Calculated properties

Calculations on an O vacancy holding one H in amorphous In-Ga oxide (In:Ga = 2:1) with DFT-r2SCAN (remark: a learned potential made the glass; not checked against measurements; the RPA puts such levels lower in energy; leaves out sites that trap nothing; some of its traps are shallow in r2SCAN, and may ionise in a larger cell) yield a standard deviation over sites of the transition level (+1/-1) of 0.23 eV and a standard deviation over sites of the transition level (+1/-1, after any downhill hop at each charge) of 0.22 eV.

Calculations on interstitial Au in monoclinic HfO2 (space group P21/c) (net spin 1 μB at charge 0 and 0 μB at charge -1) with DFT-HSE06 (remark: one charge is never the lowest (negative U); such values missed their lab check) yield a relaxation energy (charge 0, from the geometry of charge -1) of 1.62 eV and a relaxation energy (charge -1, from the geometry of charge 0) of 1.19 eV.

Calculations on the aqueous conversion of [Hf(SO4)(OH)2(H2O)3] (distorted octahedral, singlet, ligand bound by 1 sulfuryl O) to [Hf(SO4)(OH)2(H2O)2] (octahedral, singlet, ligand bound by 2 sulfuryl O) (balanced by liquid water; ligand, in any protonation state: sulfate) with r2SCAN-D4/SMD//B3LYP-D4 with no outer waters (remark: not checked against measurements) yield a standard Gibbs energy change at 25 °C of 9.4 kJ/mol.

With scalar-relativistic MP2, we obtain for an isolated pair of neutral Mn and Ir atoms (lowest electronic state found, classical scattering by the repulsive part of the potential, by centre-of-mass energy) (remark: not checked against measurements; less sure, as one determinant describes the pair poorly; far from CCSD(T), as second order isn't enough) a momentum-transfer cross section (at 100 eV) of 3.99 Å².

With harmonic transition-state theory on r2SCAN+rVV10//rev-vdW-DF2, we obtain for the splitting of surface-bound NiO(Me-amd) into NiO and Me-amd adsorbates on the (111) face of nickel (Me-amd: N,N'-dimethylacetamidinate) (remark: the same calculation in rev-vdW-DF2 missed its lab check on barriers) a log10 of the forward rate constant in s⁻¹ (200 °C) of 6.1, a log10 of the forward rate constant in s⁻¹ (300 °C) of 7.4, a log10 of the forward rate constant in s⁻¹ (400 °C) of 8.3 and a log10 of the backward rate constant in s⁻¹ (300 °C, per site at unit coverages) of 11.0.

Calculations on IrCp(CO)2 adsorbed on Ir(211) with rev-vdW-DF2 (remark: this method missed its lab check; a pose with a barely broken bond is lower; some starts fell apart, so it may be short-lived) yield an adsorption energy (negative if bound) of -4.90 eV and a formation energy (against Ir(s), CH4(g), H2O(g) and H2(g)) of 5.44 eV.

With scalar-relativistic Hartree-Fock, we obtain for a free pair of neutral copper and krypton atoms (lowest electronic state found, relative to the separated-atom limit) (remark: not checked against measurements) an interaction energy (1.2 Å apart) of 45.99 eV, an interaction energy (1.3 Å apart) of 30.37 eV, an interaction energy (1.4 Å apart) of 20.21 eV, an interaction energy (1.5 Å apart) of 13.55 eV, an interaction energy (1.6 Å apart) of 9.167 eV and an interaction energy (1.8 Å apart) of 4.401 eV.

With r2SCAN+rVV10, we obtain for a free-standing (-111) slab of monoclinic (P21/c) ZrO<sub>2</sub> with 5 cation layers (HF uptake: 1 per 44 Å² per face) (remark: not checked against measurements; sensitive to the arrangement of H; the k-mesh can miss a band edge) an electron affinity (from the bulk band edge, mean of both faces) of 2.60 eV.

With B2GP-PLYP-D3(BJ)//ωB97X-D3(BJ), we obtain for the gas-phase dissociative ionization e⁻ + Zr(OiPr)2 → Zr(OiPr)⁺ + OiPr + 2 e⁻ (remark: not checked against measurements; a ground state's spin is unsure) a thermochemical threshold energy at 0 K of 10.83 eV.

With CCSD(T)//ωB97X-D3(BJ), we obtain for the gas-phase dissociation GaMe2(OEt) → GaMe(OEt) + CH3 (remark: not checked against measurements) a bond dissociation energy at 0 K of 3.24 eV.

Calculations on an N atom (in C6H20HfN3O3Sn; bonded to 2 C and Sn; one of 2 alike) of the adsorbed product of the step Hf-O-H* + Sn(NMe2)4 → Hf-O-Sn(NMe2)3* + HNMe2 (earlier: HfCl4 binds at O-H and loses Cl as HCl, then H2O replaces the grafted group's Cl with OH, releasing HCl (three times)) on (101) surface of α-cristobalite SiO<sub>2</sub> with a single-silanol density of 4.9 nm⁻² (adsorbed at an areal density of 0.61/nm²) with PBEsol ΔSCF on r2SCAN+rVV10 geometries (remark: not checked against measurements; the product may have lower forms) yield a core-level N 1s binding-energy shift (relative to N bonded to 2 C and Sn in gaseous Sn(NMe2)4) of 0.69 eV.

With HSE06 (partly with r2SCAN force constants) + T-matrix and Boltzmann transport, we obtain for a vacancy on B's site in BN (space group F-43m) (charge -3, no free-carrier scattering, 1e20 defects/cm³) (remark: the same calculation in r2SCAN missed its lab check on dopants that give free carriers; the defect's scattering is probably a little low; a lower structure may have been missed; this charge state may not be the stable one) a mean phonon-defect scattering rate (3 THz) of 0.14 ns⁻¹, a mean phonon-defect scattering rate (4 THz) of 0.47 ns⁻¹, a mean phonon-defect scattering rate (6 THz) of 2.4 ns⁻¹, a mean phonon-defect scattering rate (8 THz) of 8.3 ns⁻¹, a mean phonon-defect scattering rate (12 THz) of 61 ns⁻¹ and a mean phonon-defect scattering rate (16 THz) of 150 ns⁻¹.

With ωB97M-V/C-PCM//B3LYP-D4 with no outer waters, we obtain for the formation of [Zn(NO<sub>3</sub>)<sub>2</sub>(H<sub>2</sub>O)<sub>4</sub>] from [Zn(NO<sub>3</sub>)(H<sub>2</sub>O)<sub>5</sub>]⁺ and NO<sub>3</sub>⁻ in aqueous solution with loss of H<sub>2</sub>O (ligand, in any protonation state: nitrate) (remark: the same calculation in ωB97M-V/SMD missed its lab check) a log10 of the binding constant at 25 °C of 2.7.

With PBE0-D3(BJ)//ωB97X-D3(BJ), we obtain for the electron-induced cleavage of a free SiF<sub>2</sub>(NCO) molecule into neutral SiF<sub>2</sub>, the NCO⁺ fragment ion and 2 outgoing electrons (remark: not checked against measurements) a thermochemical threshold energy at 0 K of 14.86 eV.

Calculations on an isolated pair of neutral Ca and Cu atoms (lowest electronic state found, head-on collision, by centre-of-mass energy) with scalar-relativistic LDA (remark: not checked against measurements) yield a distance of closest approach (at 1000 eV) of 0.511 Å and a distance of closest approach (at 3000 eV) of 0.3431 Å.

With DFT-r2SCAN, we obtain for P trapped at a vacancy of Ti in TiSi2 (space group Fddd) (P next to 7 Si and 4 Ti, one Si atom moved from its own site to a site of Ti, including the vacancy's formation, P taken from PH3 with release of H2, removed Ti referred to the pure element) (remark: not checked against measurements) a solution energy (without zero-point energy) of 4.27 eV and a solution energy (with zero-point energy) of 4.08 eV.

Calculations on the reaction RuCl4* + AlH2* → AlH2Cl* + RuCl3* on Al-terminated RuAl(100) with harmonic transition-state theory on RPBE//rev-vdW-DF2 (remark: a bond is so stretched that an adsorbate may be little more than its pieces) yield a log10 of the backward rate constant in s⁻¹ (300 °C, per site at unit coverages) of -1.3.

Calculations on the reaction O-[C3H9Si]* + MoO2Cl2 → O-MoOCl2(O[C3H9Si])* at a full inhibitor layer of (dimethylamino)trimethylsilane (bound by SiMe3(NMe2) + H* → SiC3H9* + C2H7N; 2.0 per nm²) on β-Si<sub>3</sub>N<sub>4</sub>(0001) with 6.0 × 10¹⁴ cm⁻² OH and 6.0 × 10¹⁴ cm⁻² NH (1.50 nm² supercell) with r2SCAN+rVV10 (remark: the slab has a lower form) yield a Bader charge of the reacting Si atom at the transition state of 3.01 e and a Bader charge of the reacting Mo atom at the transition state of 2.44 e.

Calculations on a hexagonal wurtzite Al<sub>0.67</sub>Sc<sub>0.33</sub>N(0001) slab between the Rh-terminated (001) surfaces of two RhAl electrodes shorted together (8 cation monolayers, alloy ordered with zigzag chains of the minor cation, misfit taken up by straining the CsCl-type RhAl, atomically abrupt interfaces, no domain walls) with LDA on r2SCAN+rVV10 geometries (remark: the same calculation in HSE06 missed its lab check; the electrode is strained by up to 5.3%) yield an electron barrier (interface that the polarization points away from) of 1.52 eV, an electron barrier (interface that the polarization points toward) of 0.66 eV, a hole barrier (interface that the polarization points away from) of 1.00 eV and a hole barrier (interface that the polarization points toward) of 1.85 eV.

Calculations on CH<sub>3</sub>CHO on Mo(110) with r2SCAN+rVV10//rev-vdW-DF2 (remark: the same calculation in rev-vdW-DF2 missed its lab check) yield an adsorption energy (negative if bound) of -2.40 eV and a formation energy (against CH4(g), H2O(g) and H2(g)) of 0.47 eV.

Calculations on a boron-for-carbon substitution in 4H-SiC (at the 2a Wyckoff position with 4 Si nearest neighbours, average distance 1.89 Å) with r2SCAN with HSE06 band edges (remark: such peaks were too low in GaN; this method missed its lab check on levels) yield an emission peak if radiative (electron capture at charge 0) of 2.07 eV.

With DFT-HSE06, we obtain for a pair made of the nitrogen vacancy and an arsenic-for-nitrogen substitution in wurtzite GaN (lowest-energy configuration for each charge state) (remark: not checked against measurements) a relaxation volume (charge 0) of 14.8 Å³, a slope of the formation energy with tensile biaxial strain in the (001) plane (charge 0) of -245 meV/%, a slope of the formation energy with tensile strain under uniaxial stress along [100] (charge 0, minimum over orientations) of -110 meV/% and a slope of the formation energy with tensile strain under uniaxial stress along [100] (charge 0, maximum over orientations) of -29 meV/%.

Calculations on SiIOH(ads) → OH(ads) + SiI(ads) on Si-terminated t-MoSi<sub>2</sub>(112) with harmonic transition-state theory on r2SCAN+rVV10//rev-vdW-DF2 (remark: the same calculation in rev-vdW-DF2 missed its lab check on barriers; no saddle, as the path falls straight to the products; further bonds break past the saddle) yield a log10 of the forward rate constant in s⁻¹ (200 °C) of 10.6, a log10 of the forward rate constant in s⁻¹ (300 °C) of 10.9 and a log10 of the forward rate constant in s⁻¹ (400 °C) of 11.2.

Calculations on polar orthorhombic HfO<sub>2</sub> (space group 29) with cation-site Mg at 3.12% and compensating O vacancies on 1.56% of the O sublattice (fully relaxed, one Hf<sub>31</sub>MgO<sub>63</sub> SQS, uniform shift-across (SA) switching path through Pbcm, O passing through the cation planes) with DFT (LDA) (remark: the same calculation in r2SCAN+rVV10 missed its lab check; real films switch at far lower fields) yield an intrinsic coercive field from the path's steepest slope (forward) of 18.0 MV/cm and an intrinsic coercive field from the path's steepest slope (backward) of 17.9 MV/cm.